Formula & Case & Method & Remark & Donor level (+1/0) above E_v [eV] & Donor level (+1/0) below E_c [eV] \\
\hline
indium mononitride & substitutional zirconium impurity at the indium site (ZrIn) & r2SCAN with HSE06 band edges & further charges may be stable; Its formation energy is below zero at every Fermi level, so either the crystal takes up this defect in bulk, or a competing phase that would limit it isn't listed & 0.67 & 0.00 \\